* CsLiCu2Br4 (I222), (100) surface, 9.8 Å film: r2SCAN surface energy per unit area 0.2 J/m^2